First-principles data

When rhombohedral Y2ThGe4Si8O4 (space group R-3m) is calculated with hybrid DFT (HSE06), the calculated band gap is 1.0 eV.

We ran DFT (r2SCAN) on tetragonal Cd2SnP2Se (space group I-4m2) and found that its E_f is -0.4 eV atom⁻¹.

We ran hybrid DFT (HSE06) on Pb7Mn2Si6O21 (space group R32) and found that its calculated band gap is 3.6 eV.

When rhombohedral LaN (lanthanum nitride) (space group R3m) is calculated with optB86b-vdW, the E_f is -1.5 eV atom⁻¹. When LaN (Fm-3m) is measured, the formation enthalpy is -71 kcal/mol (298 K).

When tetragonal Sr3LaO4 (space group I4/mmm) is calculated with DFT (r2SCAN), the shear modulus is 61 GPa and the E is 152 GPa.

We ran DFT (r2SCAN) on hexagonal Ti2AsS (space group P-6m2) and found that its net spin moment is 0.2 Bohr magnetons per atom.

When the (100) surface of Li2Ti3Pd2AuIn3 (space group Imm2) is calculated with DFT (r2SCAN), the specific surface energy is 1.6 J m-2.

When monoclinic Ca2MoRe2O12 (space group C2/c) is calculated with DFT (r2SCAN), the calculated band gap is 3.6 eV.

When Cu2O(SeO3) (space group P213) (temperature: 300) is calculated with r²SCAN+U (remark: without scattering by spins), the largest principal value of the r2SCAN+U BTE lattice thermal conductivity tensor at 300 K is 0.77 W m-1 K-1, the r2SCAN+U BTE mean phonon thermal conductivity at 300 K neglecting phonon-isotope scattering is 0.77 W m-1 K-1, the a-axis lattice thermal conductivity κ_lat at 300 K (r2SCAN+U, phonon BTE) is 0.77 W m-1 K-1, the lattice thermal conductivity along the b axis at 300 K (BTE, r2SCAN+U) is 0.77 W m-1 K-1 and the c-axis lattice thermal conductivity at 300 K from the Boltzmann transport equation with r2SCAN+U is 0.77 W m-1 K-1.

When orthorhombic PbMnSBr2 (space group Cmcm) is calculated with r²SCAN+U+rVV10, the D_calc is 5.82 g/cm3 and the ΔE vs. competing phases is 13 meV per atom.

We ran r²SCAN+U on orthorhombic LuBiTi2O7 (space group Ima2) and found that its calculated band gap is 3.1 eV.

We ran r²SCAN+rVV10 on hexagonal RbAg2 (space group P6/mmm) and found that its polarised reflectance contrast ΔR at 633 nm is 37 points.